| Crystal | Symmetry | Case | Theory | Remark | Result |
|---|---|---|---|---|---|
| Ga3Al2P4Sb | Cm, no. 8 | - | HSE06 | - | unit-cell parameter a 13.13 Å; lattice constant b 3.961 Å; length of lattice vector c 9.697 Å; density ρ 3.851 g/cm3; average nearest-neighbor distance 2.392 Å; β (conventional cell) 119.5 deg |
| Mg4ZrNb3N8 | R-3m, no. 166 | neutral vacant N site (VN) (next to 3 Mg and 3 Nb), 32-atom cell, chemical potentials of the pure elements | optB86b-vdW | doubtful: it includes the strain energy of another functional's geometry | defect formation energy 2.93 eV |
| WSTe | R3m, no. 160 | freestanding sheet, 2-layer stack | r²SCAN+rVV10+SOC | - | energy of cleavage 0.38 J/m² |
| L12 trinickel silicide | - | Al substituting for Ni (AlNi), substituted fraction x = 1/24 | HSE06 | - | substitution energy -0.84 eV |